baddeleyite-type hafnium(IV) oxide, Ni_i center, charge -1, spin 1/2, about C1 symmetry, nucleus: Hf with 7 O at 2.10 to 2.29 Å and 1 Ni at 2.61 Å, 2.61 Å from the atom with the most spin by DD-PBE0 on HSE06 geometries (remark: hardly checked against measurements for such a metal; this charge is never the stable one; the orbital term is left out, and may be large; the isotropic part lacks core polarization) → isotropic ¹⁷⁷Hf hyperfine coupling a -15.0 MHz, axial ¹⁷⁷Hf hyperfine coupling b (A∥ = a + 2b) 0.59 MHz